Computed values

We ran HSE06+D3 on a nanosheet of Po2Bi2S (bilayer, 0° twist, Po atop Po) and found that its valence band maximum below the vacuum level is 5.09 eV.

When a nanosheet of ordered InSe0.5S0.5 (2L, parallel, top-layer S over bottom-layer In) is calculated with HSE06@PBE (remark: doubtful), the valence band maximum below the vacuum level is 6.07 eV.

When a sheet of GaAlSeS (two layers, turned 180°, Se over Se) is calculated with rVV10 (remark: doubtful), the valence band maximum below the vacuum level is 5.16 eV.

We ran rev-vdW-DF2 on a sheet of Sb2SSe2 (two layers, turned 180°, Se over Se) and found that its valence band maximum below the vacuum level is 5.50 eV.